First-principles data

## LaAg2Zn (space group R-3m)
PBEsol results
lowest q = 0 optical phonon frequency ν_opt (minus sign if imaginary): 33.64 cm^-1

## MgPt2In (space group P4/mmm), Pb substituting for In, 1 in 8
AM05 results
remark: doubtful: it includes the strain energy of another functional's geometry
substitution energy E_sub: 1.4 eV

## GeHf2O8Sn (space group I-4m2)
PBEsol results
formation energy from the elements: -2.6 eV atom⁻¹

## CdO4Zn3(100) surface (space group I-42m), thickness t = 4.7 Å
PBEsol results
specific surface energy: 1.9 J/m^2